Calculated properties

Within DFT (r2SCAN), RhPS (No. 146) (temperature: 300) is found to have a r2SCAN BTE 4ph share of heat-carrying phonon scattering at T = 300 K of 2 % and a phonon MFP at 50% of cumulative κL at 300 K from the Boltzmann transport equation with r2SCAN of 192.6 nm.
alpha-zirconium diiodide was studied in r²SCAN+rVV10, where its r2SCAN BTE 4ph share of heat-carrying phonon scattering at T = 300 K equals 4 % and its vdW-corrected r2SCAN phonon thermal conductivity κph in the direction of best heat conduction at 300 K equals 7.9 W/(m K).